Simulation summary

1. ZnInAlTe4 in I-4, tetragonal: HSE06 calculated widest gap near the Fermi level 1.926 eV, calculated gap between filled and empty levels 1.926 eV
2. Pt2CuIn4 in R-3m, (11-20) surface, 6.4 Å film: HSE06 work function 4.3 eV
3. Cs2ThBr5I in I4mm, neutral H interstitial, 36-atom cell: r2SCAN+D3(BJ)-ATM net spin moment of the cell 1 μB, largest spin moment on one atom 0.838 μB
4. MoRh2 (001) surface in Pnma, orthorhombic, 8.2 Å film: r²SCAN calculated band gap 0.0 eV [measured: bulk MoRh2 (ε, hexagonal, P63/mmc): band gap = 0 eV (a metal, no gap)]
5. ScHfSb in P4/nmm, W substituting for Sc, 1 in 8: BLYP density of states within about 0.4 eV of the Fermi level 0.809 states/eV per atom
6. Sr8Ag (100) surface in I4/mmm, tetragonal, 6.8 Å film: r²SCAN density of states within about 0.2 eV of the Fermi level 1.224 states/eV per atom
7. Cd2Zn2S3Se in R3m, rhombohedral: r²SCAN volume 23 Å³/atom
8. La4AgAl in P4/mmm, neutral La vacancy (next to 1 Ag, 4 Al and 9 La), 24-atom cell: PBEsol density of states within about 0.4 eV of the Fermi level 1.053 states/eV per atom
9. LaAu6 in C2/c, monoclinic: SevenNet-0 (machine-learned potential) volume 21 Å³/atom
10. BaMnO3 (barium manganite) in R3m, rhombohedral, neutral point defect V_{O} (site 1 of 3), 30-atom cell, from the pure elements: optPBE-vdW (remark: doubtful: it includes the strain energy of another functional's geometry) formation energy 3.7 eV
11. SrIrIn2Ga2 in Pmma, orthorhombic: HSE06 (remark: doubtful: it includes the strain energy of another functional's geometry) formation energy -0.6 eV/atom
12. FeTi2O5 (iron dititanate) in P-1, triclinic, point defect N_{O} (next to 2 Fe and 2 Ti), 1 in 20: CAM-B3LYP calculated gap between filled and empty levels 3.863 eV, net spin moment of the cell 1 μB, largest spin moment on one atom 4.047 μB